According to LAK on r2SCAN geometries, a Ga atom (bonded to 4 O; 3.96 Å from the defect) at an O vacancy holding one H (charge -1; as H on metal; the missing O was bonded to 1 In and 2 Ga; nearest metals Ga at 1.6 Å, Ga at 1.8 Å, In at 2.3 Å, Zn at 3.2 Å and Zn at 3.2 Å) in low-density amorphous InGaZnO4 (4.75 g/cm³) (remark: such values missed their lab check; a learned potential made the glass; metals trap two of the electrons, and in HSE06 such forms are almost never as stable as charge +1) has a ⁷¹Ga QCC (C_Q) of 14.9 MHz.